{"compound": "a-InGaZnO₄ (low density, 5.24 g/cc)", "system": "Zn atom (bonded to 3 O; to 4 O without the defect; 2.56 Å from the defect) at an O vacancy (charge 0; the missing O was bonded to 2 Ga and 1 Zn; nearest metals Ga at 1.6 Å, Ga at 1.7 Å, Zn at 2.6 Å, Ga at 3.3 Å and Zn at 3.5 Å)", "method": "HSE06 on r2SCAN geometries", "remark": "such values missed their lab check; a learned potential made the glass", "⁶⁷Zn NMR quadrupolar coupling parameter C_Q [MHz]": 45.7}
{"compound": "alpha-quartz silica", "space_group": "P3₂21", "system": "Ge–F defect pair (Ge_Si–F_O), charge 0, spin 1/2, about C1 symmetry, nucleus: O with 1 Si at 1.60 Å and 1 Ge at 1.75 Å, 1.75 Å from the atom with the most spin", "method": "DFT-HSE06", "Fermi contact hyperfine coupling a_iso of ¹⁷O [MHz]": -78.7, "¹⁷O anisotropic hfi parameter (A∥ − a)/2 [MHz]": -17.5, "eQV_zz/h at the ¹⁷O nucleus [MHz]": -6.21, "η_EFG": 0.31, "N↑ − N↓ in the atom's Voronoi cell [electrons]": 0.102, "s-projected spin magnetization within the atom's PAW sphere [electrons]": 0.009}